{"compound": "Er5Ir4Si10", "space_group": "P4/mbm, tetragonal", "method": "r2SCAN", "Fermi-level DOS including spin-orbit effects [per eV per atom]": 0.36}